First-principles data

[PBEsol ΔSCF on r2SCAN+rVV10 geometries] (101) surface of α-cristobalite SiO2 with a single-silanol density of 4.9 nm⁻², surface O atom (bonded to Si, and to Si of the adsorbate; 0.3 Å below the adsorbate-free surface's top heavy atom) beside the adsorbed product of the step O-H* + SiMe3Cl → O-SiMe3* + HCl, coverage 0.61 per nm² (remark: its lab check passed, but had no case like this; the product may have lower forms): O 1s core-electron binding energy (CEBE) from the adsorbate-free substrate's vacuum level on a scale anchored to one measured line = 537.40 eV, ΔBE(O 1s) vs. the substrate peak = -0.54 eV